| Formula | Space group | System | Functional | Calculated band gap [eV] | measured |
|---|---|---|---|---|---|
| InSnSb | F-43m | on the lattice of InSnBi | DFT-r2SCAN | 0.0 | - |
| MgAgScTe3 | Cm | - | DFT-HSE06 | 2.2 | - |
| cubic BN | - | +2.4% uniaxial strain along [001] | HISS | 6.4 | unstrained BN (zincblende, F-43m): band gap 6.4 eV (300 K) |
| CaPtIn5 | P4/mmm | - | r2SCAN+SOC | 0.0 | - |
| Ca5Cd | P4/mmm | - | DFT-HSE06 | 0.0 | - |
| K2CdSnS4 | I-4 | - | DFT-HSE06 | 2.9 | K2CdSnS4 (monoclinic): band gap 2.2 eV |
| MoNi3 | P63/mmc | - | rSCAN | 0.0 | - |
| Sc4HfTiIr6 | C2/m | +0.5% biaxial strain in the (100) plane | HSEsol | 0.0 | - |